First-principles data

Task: estimate the DFT (PBE) result for a neutral vacancy on the Sb sublattice (V_Sb) in In₂AsSb [P4̄m2] (pure-element reservoirs, 32-atom supercell).
Answer: formation enthalpy 1.97 eV

Q: What does DFT (PBEsol) give for a neutral B vacancy in Ga3BP3Sb [P3m1] (32-atom cell, from the pure elements)?
A: The formation enthalpy is -2.61 eV.

Task: estimate the DFT (PBEsol) result for a neutral vacancy on the Zr sublattice (V_Zr) (next to 6 N) in Zr₅CN₄ [C2/m] (pure-element reservoirs, 30-atom supercell).
Answer: formation enthalpy 3.64 eV

Q: What does DFT (LDA) give for a neutral native Se interstitial (Seᵢ) in WSeS (tungsten sulfoselenide) [C2/m] (pure-element reservoirs, 24-atom supercell) (remark: doubtful: it includes the strain energy of another functional's geometry)?
A: The formation enthalpy is 2.96 eV.

Task: estimate the DFT (PBEsol) result for a neutral Ga-on-P antisite defect (Ga_P) in GaP (gallium phosphide) [R3̄m] (supercell of 28 atoms, under gallium-rich conditions).
Answer: formation enthalpy 1.25 eV

Q: What does rVV10 give for a neutral W-on-Se antisite defect (W_Se) (next to 3 Mo) in WMoSe₄ [P6̄m2] (pure-element reservoirs, 24-atom supercell)?
A: The formation enthalpy is 5.60 eV.

Q: What does PET-MAD-S 1.6+D3(BJ) (machine-learned potential) give for a neutral vacancy on the Sc sublattice (V_Sc) (site 2 of 2) in Sc₃AlGa₂N₆ [C2/m] (pure-element reservoirs, 36-atom supercell)?
A: The formation enthalpy is 9.40 eV.

Q: What does PET-OMAD-S (machine-learned potential) give for a neutral Ge-on-Te antisite (next to 3 Sc) in Ge2Sc2Te5 [P-3m1] (36-atom cell, from the pure elements) (remark: doubtful: it includes the strain energy of another functional's geometry)?
A: The formation enthalpy is 3.14 eV.